Computed values

Fr2LiGdAt6 in Fm-3m; r²SCAN+rVV10; net magnetization 0.00 Bohr magnetons per atom
NpPb₂Li₂O₆ in P-3, #147; HSE06; computed smallest valence-to-conduction band separation at the same k-point 3.33 eV
Pd₅Mn₃ in P4/mmm, #123; r²SCAN; mean Bader charge on manganese atoms 0.83 e; mean Bader charge on palladium atoms -0.50 e
Sn₇Ir₂La₃ in Cmmm, #65; r²SCAN; color coordinate L* 79; a* (CIELAB colour) 0.00; b* value 5; colour coordinate C* (CIELAB) 5
Cu₃Ba₂O₄Cl₂ in I4/mmm, #139; r²SCAN; volume magnetization μ0M 0.052 T; electron spin polarisation at εF 51 %
Ca2Ir4ZnAs3 in P-4m2; r²SCAN; shortest Ir–As bond length 2.36 Å; shortest Ir–Zn bond length 2.49 Å; shortest Ca–Ir bond length 3.16 Å
AgPd₅Ge₂ in Immm, #71; r²SCAN; E_form -0.33 eV atom⁻¹
Sn₄Pd₁₅Te in P4/mmm, #123; r²SCAN; mean Bader charge on palladium atoms -0.25 e; mean Bader charge on tin atoms 0.87 e; mean Bader charge on tellurium atoms 0.30 e